Calculated properties

Formula & Space group & System & Method & Remark & Result \\
\hline
A15 Cr & - & magnesium on a lattice site (14-fold site), 1 in 32 & r2SCAN-L & doubtful: it includes the strain energy of another functional's geometry & substitution energy 2.3 eV \\
AuAg$_2$ & P$\bar{6}$2m, #189 & substitutional lithium on the gold site (site 1 of 2), 1 in 9 & DFT (PBEsol) & - & density of states within about 0.4 eV of the Fermi level 0.276 states/eV per atom \\
Zn3Al2Te6 & R3 & neutral Al-on-Zn antisite, 33-atom cell & DFT (r2SCAN) & - & theoretical widest gap near the Fermi level 1.901 eV; theoretical gap between filled and empty levels 0.000 eV \\
MoIr & P4/mmm, #123 & (110) surface, 3.9 Å film & DFT (r2SCAN) & - & surface energy 3.2 J/m2 \\
TiPtSTe3 & P3m1 & N substituting for S, 1 in 4 & r2SCAN+D3(BJ) & - & lattice constant a 3.821 Å; lattice constant c 11.53 Å; mean distance from the doped site to its 3 nearest neighbours 1.959 Å; change in volume per atom -2.538 % \\
CaIrAu & Imma, #74 & - & DFT (r2SCAN) & - & lattice constant a 5.307 Å; lattice constant b 5.638 Å; lattice constant c 7.731 Å; density 12.33 g/cm³; mean distance to the nearest neighbour 2.835 Å; mean distance from Au to its 12 nearest neighbours 2.975 Å \\
Mg2RuGa & P63/mmc & (10-10) surface, 14.9 Å film & hybrid DFT (HSE06) & doubtful: it includes the strain energy of another functional's geometry & surface energy 1.5 J/m2 \\
EuRhSi$_3$ & I4mm, #107 & (100) surface, 4.2 Å film & DFT (PBEsol) & - & surface energy 1.4 J/m2 \\
MnCo2Ge & Fm-3m & W substituting for Mn, 1 in 8 & DFT (PBEsol) & - & density of states within about 0.4 eV of the Fermi level 0.499 states/eV per atom; spin polarisation near the Fermi level 22.37 %; net spin moment of the cell 39 μB; largest spin moment on one atom 3.111 μB \\
V$_4$C$_2$PS & P$\bar{6}$m2, #187 & neutral sulfur on the carbon site, 32-atom cell & DFT (r2SCAN) & - & mean outward shift of the defect site's first shell of neighbours 0.214 Å; largest shift of a host atom 0.290 Å \\
Fr$_5$BrClI$_3$ & Cm, #8 & - & DFT (r2SCAN) & - & formation energy -1.9 eV/atom \\
Y$_5$Ni$_2$Te & Fmmm, #69 & neutral nickel-site vacancy, 32-atom cell & DFT (PBEsol) & doubtful: it relaxed to a cell whose proportions differ from the given one's by over 8% & density of states within about 0.4 eV of the Fermi level 1.050 states/eV per atom \\
AlB2-type BaGa2 & P6/mmm & - & hybrid DFT (HSE06) & - & volume 29 Å³/atom \\
Au$_4$InBiSb$_2$ & I4/mmm, #139 & substitutional lead on the bismuth site, 1 in 4 & DFT (r2SCAN) & - & lattice constant a 5.742 Å; lattice constant c 11.48 Å; mean distance from the doped site to its 6 nearest neighbours 2.902 Å; change in volume per atom -0.018 % \\
Ta2NbW4 & Cm & Zr substituting for Ta (8-fold site), 1 in 8 & hybrid DFT (HSE06) & - & density of states within about 0.4 eV of the Fermi level 0.594 states/eV per atom \\
BAl$_3$Sb$_2$As$_2$ & Cmm2, #35 & - & DFT (PBEsol) & - & theoretical band gap 0.0 eV \\